At the r²SCAN level, As3Fe2S [No. 6] (remark: metallic, and in good metals electrons carry most of the heat) shows a B/G of 1.19, a P-wave velocity VP of 6.13 km s⁻¹, a transverse speed of sound of 3.86 km s⁻¹, an average acoustic velocity of 4.25 km s⁻¹, a Debye temperature θD of 513 K and a glass limit of κ_lat of 1.3 W/(m·K).
According to r²SCAN, F6NaRb2Tl [No. 225] has a B/G of 1.90, a P-wave velocity VP of 3.80 km s⁻¹, a transverse speed of sound of 2.11 km s⁻¹, an average acoustic velocity of 2.35 km s⁻¹, a Debye temperature θD of 272 K and a glass limit of κ_lat of 0.67 W/(m·K).
According to r²SCAN, HfIn2Pd3 [No. 65] (remark: metallic, and in good metals electrons carry most of the heat) has a B/G of 3.07, a P-wave velocity VP of 4.09 km s⁻¹, a transverse speed of sound of 1.95 km s⁻¹, an average acoustic velocity of 2.19 km s⁻¹, a Debye temperature θD of 250 K and a glass limit of κ_lat of 0.65 W/(m·K).
According to r²SCAN, Ni2Te3 [No. 167] (remark: metallic, and in good metals electrons carry most of the heat) has a B/G of 2.81, a P-wave velocity VP of 4.00 km s⁻¹, a transverse speed of sound of 1.96 km s⁻¹, an average acoustic velocity of 2.20 km s⁻¹, a Debye temperature θD of 236 K and a glass limit of κ_lat of 0.57 W/(m·K).